First-principles data

CoCuRu2 in Pmmm
functional: SevenNet-l3i5 (machine-learned potential)
lowest optical phonon at the zone centre (negative if imaginary): 30.29 cm⁻¹

CuNiS8Zn2 in P-1
functional: revTPSS
remark: doubtful: it includes the strain energy of another functional's geometry
energy of mixing from NiZnS4 and CuZnS4 in the P21/c structure: -3.419 meV/atom